DFT results

According to r2SCAN shifted to the HSE06 gap + spin-orbit coupling, Bi1 Cu1 Ge2 S6 (No. 15) has a refractive index at 589 nm (at 47° from a) of 3.32, a refractive index at 589 nm (along b) of 3.43 and a refractive index at 589 nm (at 28° from c) of 3.60.
According to r2SCAN+rVV10 shifted to the HSE06 gap, Co2VS3 (P21/m) has a refractive index at 589 nm (at 24° from c) of 3.81, a refractive index at 589 nm (at 15° from a) of 3.56 and a refractive index at 589 nm (along b) of 3.82.